Simulation summary

According to LDA, CdP$_{2}$Pb in No. 122 (remark: doubtful: it includes the strain energy of another functional's geometry) has an E$_{f}$ of 0.11 eV atom⁻¹.

According to r2SCAN, Ni$_{2}$Pd$_{2}$Si in No. 65 ((1,1) superlattice) has an average distance d$_{avg}$ from Ni to the 2 nearest atoms of 2.296 Å.

According to TM, Au$_{2}$HfHgLi$_{2}$ in No. 8 (remark: doubtful: it includes the strain energy of another functional's geometry) has an E$_{f}$ of -0.26 eV atom⁻¹.

According to LDA, Co$_{2}$NiPdSi$_{4}$ in No. 1 ((1,1) superlattice) has a theoretical electronic band gap of 0.00 eV.

At the mBEEF level, BaO$_{6}$PbTi$_{2}$ in No. 99 ((1,1) superlattice) (remark: doubtful: it relaxed to a cell whose proportions differ from the given one's by over 8%) shows a volume of 13.4 Å³/atom.

At the HSE06 level, VW2Si3C6 in P3m1 shows a density of states within about 0.4 eV of the Fermi energy of 0.267 states/eV per atom.

At the MACE-MPA-0 (machine-learned potential) level, CuInMg$_{2}$Sr in No. 107 shows a volume of 25.6 Å³/atom.

At the PBEsol level, CeO$_{4}$Sn in No. 123 ((1,1) superlattice) shows a volume of 12.2 Å³/atom.